| Compound | Space group | Case | Method | Strain perpendicular to the (11-20) plane [%] |
|---|---|---|---|---|
| CoPtNi | P3m1 | +3% (11-20) biaxial strain | GGA-PBEsol | -1.734 |
| 8H-SiC | P63mc | -0.8% biaxial strain in the (11-20) plane | HSE | 0.278 |
| Ga4AlBAs6 | P3m1 | +1% (11-20) biaxial strain | HSE | -0.574 |
| SrRu2O6 | P-31m | +1.5% (11-20) biaxial strain | r²SCAN | -1.413 |
| Ti2GaC MAX phase | - | +3% (11-20) biaxial strain | r²SCAN | -1.102 |
| CsSrCO3F | P-6m2 | -1% biaxial strain in the (11-20) plane | HSE | 0.775 |
| Ti6O | P-31m | -3.6% (11-20) biaxial strain | r²SCAN | 3.219 |
| NaCaLuH6 | P-6 | +0.8% (11-20) biaxial strain | HSE | -0.417 |
| CoAuCuBi3 | P-3m1 | -1.6% (11-20) biaxial strain | r²SCAN | 1.869 |
| Ir2Ni | P-3m1 | +0.75% (11-20) biaxial strain | r²SCAN | -0.453 |
| RbY2TlSe4 | P-6m2 | -1% (11-20) biaxial strain | HSE | 0.674 |
| IrCu11 | P-62m | +3% (11-20) biaxial strain | r²SCAN | -2.965 |
| Cd7BeS6Se2 | P3m1 | -2% biaxial strain in the (11-20) plane | HSE | 2.408 |
| Co2Al3 | P-3m1 | +1% (11-20) biaxial strain | r²SCAN | -0.673 |
| delafossite ScCuO2 | R-3m | +1.5% (11-20) biaxial strain | HSE | -1.032 |
| LaGa2 | P6/mmm | -3.6% (11-20) biaxial strain | GGA-PBEsol | 1.943 |
| Sc4C2SbAs | P-6m2 | +0.5% (11-20) biaxial strain | r²SCAN | -0.537 |
| AuNi2InSn4 | P-3m1 | -0.5% (11-20) biaxial strain | r²SCAN | 0.469 |
| ordered TaW4.5Mo0.5 | P-3m1 | +1.6% (11-20) biaxial strain | r²SCAN | -1.339 |
| niobium monotelluride | P63/mmc | -1% (11-20) biaxial strain | r²SCAN | 0.913 |
| Hf4AlC3 | P63/mmc | +0.5% (11-20) biaxial strain | r²SCAN | -0.216 |
| Hf3Zr3GeSi2 | P-62m | +1% (11-20) biaxial strain | r²SCAN | -0.743 |
| sulfur | P3221 | +1.5% (11-20) biaxial strain | HSE06+D3 | -0.756 |
| FeCo9Pt2 | P3m1 | +2% biaxial strain in the (11-20) plane | GGA-PBEsol | -1.378 |